Simulation summary

| formula | symmetry | system | theory | result |
|---|---|---|---|---|
| Nb5P6 | P63/mcm, #193 | - | PET-OMat-S (machine-learned potential) | wavenumber of the lowest-lying optical phonon at the Brillouin zone centre (negative if imaginary) -55.79 cm-1 |
| rocksalt TiN | Fm-3m, #225 | (001) plane strained biaxially by +1.5% | DFT-PBE | wavenumber of the lowest-lying optical phonon at the Brillouin zone centre (negative if imaginary) 461.0 cm-1 |
| InWO3 | Pm-3m | - | DFT-PBEsol | wavenumber of the lowest-lying optical phonon at the Brillouin zone centre (negative if imaginary) 98.70 cm-1 |
| MgCdZn2S4 | Pm | - | PET-OMAD-S (machine-learned potential) | wavenumber of the lowest-lying optical phonon at the Brillouin zone centre (negative if imaginary) 47.97 cm-1 |
| HfZr2N3 | P-3m1 | - | MACE-MPA-0 (machine-learned potential) | wavenumber of the lowest-lying optical phonon at the Brillouin zone centre (negative if imaginary) 94.48 cm-1 |
| ordered Ti1.5Zr1.5C2 | P3m1, #156 | - | MACE-MPA-0 (machine-learned potential) | wavenumber of the lowest-lying optical phonon at the Brillouin zone centre (negative if imaginary) -43.24 cm-1 |
| ordered CdS0.25Se0.75 | P3m1, #156 | - | Stillinger-Weber (force field) | wavenumber of the lowest-lying optical phonon at the Brillouin zone centre (negative if imaginary) 51.66 cm-1 |
| InGaAl2N4 | I-4 | -2.4% uniaxial strain along [100] | DFT (LDA) | wavenumber of the lowest-lying optical phonon at the Brillouin zone centre (negative if imaginary) 176.9 cm-1; mean electronic dielectric constant ε∞ 5.498; orientationally averaged refractive index in the long-wavelength limit 2.345 |
| NaZnAs | P4/nmm, #129 | (001) plane strained biaxially by +1.5% | DFT-PBEsol | wavenumber of the lowest-lying optical phonon at the Brillouin zone centre (negative if imaginary) 51.96 cm-1 |
| TaHfC2 | P4/mmm, #123 | lattice fixed to that of TaNbC2 | PET-OMat-S (machine-learned potential) | wavenumber of the lowest-lying optical phonon at the Brillouin zone centre (negative if imaginary) 168.8 cm-1 |
| Pb2SSe | - | sheet | PET-OMat-S (machine-learned potential) | wavenumber of the lowest-lying optical phonon at the Brillouin zone centre (negative if imaginary) 32.08 cm-1 |
| alpha-LiH2N | - | at a pressure of 4 GPa | DFT-PBEsol | wavenumber of the lowest-lying optical phonon at the Brillouin zone centre (negative if imaginary) 126.8 cm-1; mean electronic dielectric constant ε∞ 2.967; orientationally averaged refractive index in the long-wavelength limit 1.722; extraordinary minus ordinary refractive index 0.031 |
| orthorhombic MgSiN2 | Pna21, #33 | - | DFT-r2SCAN | wavenumber of the lowest-lying optical phonon at the Brillouin zone centre (negative if imaginary) 223.0 cm-1 |
| CaSbSe3 | R-3, #148 | - | PET-OMAD-S+D3(BJ) (machine-learned potential) | wavenumber of the lowest-lying optical phonon at the Brillouin zone centre (negative if imaginary) 40.45 cm-1 |
| PtS2 | P-3m1 | +1% uniaxial strain along [1-100] | PBE+D3(BJ) | wavenumber of the lowest-lying optical phonon at the Brillouin zone centre (negative if imaginary) 291.8 cm-1 |
| ZnHfO3 | R3c, #161 | - | SevenNet-0 (machine-learned potential) | wavenumber of the lowest-lying optical phonon at the Brillouin zone centre (negative if imaginary) 77.58 cm-1 |
| ordered Si0.25Ge0.75C | P-43m, #215 | - | DFT-PBEsol | wavenumber of the lowest-lying optical phonon at the Brillouin zone centre (negative if imaginary) 212.0 cm-1; mean electronic dielectric constant ε∞ 7.788; orientationally averaged refractive index in the long-wavelength limit 2.791; extraordinary minus ordinary refractive index 0.000 |
| ZnTaSbO6 | F-43m, #216 | - | SevenNet-0+D3(BJ) (machine-learned potential) | wavenumber of the lowest-lying optical phonon at the Brillouin zone centre (negative if imaginary) -278.5 cm-1 |
| antifluorite K2Se | Fm-3m, #225 | - | vdW-DF-cx | wavenumber of the lowest-lying optical phonon at the Brillouin zone centre (negative if imaginary) 119.2 cm-1 |
| vacancy-ordered double perovskite K2SnBr6 | Fm-3m, #225 | (110) in-plane biaxial strain of -1.5%, no out-of-plane cell relaxation | PET-MAD-S 1.6 (machine-learned potential) | wavenumber of the lowest-lying optical phonon at the Brillouin zone centre (negative if imaginary) -33.00 cm-1 |
| AgAlTe2 | I-42d | +3% uniaxial strain along [100] | DFT (LDA) | wavenumber of the lowest-lying optical phonon at the Brillouin zone centre (negative if imaginary) 33.88 cm-1 |
| ZrBi | P63/mmc, #194 | - | PET-OMat-S (machine-learned potential) | wavenumber of the lowest-lying optical phonon at the Brillouin zone centre (negative if imaginary) 62.57 cm-1 |
| Sn2Ge5C | P3m1, #156 | - | PET-OMat-S (machine-learned potential) | wavenumber of the lowest-lying optical phonon at the Brillouin zone centre (negative if imaginary) 37.64 cm-1 |
| SnSiGe2 | P3m1 | +1% biaxial strain in the (0001) plane | GFN1-xTB (tight binding) | wavenumber of the lowest-lying optical phonon at the Brillouin zone centre (negative if imaginary) 42.05 cm-1 |